Simulation summary

## In-Ga-Zn oxide (amorphous, 10:1:1 metal atomic ratio), O atom (bonded to 3 In and 1 Zn; 3.96 Å from the defect) at an O vacancy with one H 2.1 Å away (charge -1; as H on metal; the missing O was bonded to 3 In and 1 Zn; the metals nearest to the vacant site are In at 1.6 Å, In at 1.8 Å, Zn at 2.4 Å, In at 2.8 Å and In at 3.5 Å)
r2SCAN meta-GGA results
remark: such values missed their lab check; a learned potential made the glass; it may ionize in a larger cell; metals trap two of the electrons, and in HSE06 such forms are almost never as stable as charge +1; the sign means little, as η is near 1
quadrupole coupling C_Q of ¹⁷O: -1.53 MHz
field-gradient asymmetry η: 0.93

## MgO, gallium-titanium pair (Ga<sub>Mg</sub>–Ti<sub>Mg</sub>), global-minimum configuration found for each charge state
r2SCAN meta-GGA results
remark: not checked against measurements
transition level above valence band (+1/-1): 4.75 eV
pressure coefficient of the transition level's height above the valence band (+1/-1): 38 meV/GPa
pressure coefficient of the transition level's depth below the conduction band (+1/-1): 23 meV/GPa